Computed values

compound  space group  theory  computed energy band gap [eV]
Zr$_6$RhSn  Pm$\bar{3}$  hybrid DFT (HSE06)  0.0